DFT results

- amorphous phase of In-Ga-Zn-O with 1:4:1 cation stoichiometry, Ga atom (bonded to 4 O at 1.84 to 1.89 Å) (the lower in coupling of 2 such), pristine structure from quench run 3: LAK on r2SCAN geometries (remark: such values missed their lab check; a learned potential made the glass) quadrupole coupling C_Q of ⁷¹Ga 10.1 MHz
- amorphous Ga2O3 (a-Ga2O3), Ga atom (bonded to 5 O at 1.88 to 2.00 Å), pristine structure from quench run 6: LAK on r2SCAN geometries (remark: such values missed their lab check; a learned potential made the glass) quadrupole coupling C_Q of ⁷¹Ga 7.4 MHz